Computed values

At the PBEsol level, Si: the Si(001) surface with 6 O added, structure 4507ad shows an energy from the start of -5.01 eV.